Ti6GaC (titanium gallium carbide) (R-3), (11-20) surface plane, t_film = 7.7 Å | HSE06 (remark: doubtful: it includes the strain energy of another functional's geometry) | surface formation energy 2.24 J m⁻²
Sc2HfZn6 intermetallic (P6/mmm), (10-10) surface plane, t_film = 12.9 Å | r²SCAN+SOC | surface formation energy 1.66 J m⁻²
KTlI2 (R-3m), (11-20) surface, 12.3 Å film | HSE06 | surface formation energy 0.15 J m⁻²
YZrCu2Ga2 intermetallic (P-6m2), (11-20) surface plane, t_film = 6.4 Å | PBEsol | surface formation energy 1.79 J m⁻²
CdGa2HfO6 (P-3m1), (11-20) surface, 6.8 Å film | HISS (remark: doubtful: it includes the strain energy of another functional's geometry) | surface formation energy 0.91 J m⁻²
CaAs (calcium arsenide) (P-62m), (10-10) surface plane, t_film = 11.3 Å | BEEF-vdW (remark: doubtful: it includes the strain energy of another functional's geometry) | surface formation energy 0.93 J m⁻²
(110)-oriented half-Heusler TiNiSb surface, t_film = 10.4 Å | PBEsol | surface formation energy 1.26 J m⁻²
BaCaSb (barium calcium antimonide) (P4/nmm), (100) surface plane, t_film = 7.4 Å | MACE-MPA-0 (machine-learned potential) | surface formation energy 0.40 J m⁻²
Ga3N2P (Cmc21), (010) surface, 8.8 Å film | HSE06 | surface formation energy 1.16 J m⁻²
Hf2RuRh intermetallic (P4/mmm), (110) surface plane, t_film = 9.1 Å | PBEsol | surface formation energy 1.98 J m⁻²
La6AgGa intermetallic (I4/mmm), (100) surface plane, t_film = 8.0 Å | r2SCAN | surface formation energy 0.72 J m⁻²
Pt4Au5 (I4/mmm), (110) surface, 18.1 Å film | r²SCAN+D3(BJ)-ATM+SOC (remark: doubtful: it includes the strain energy of another functional's geometry) | surface formation energy 2.05 J m⁻²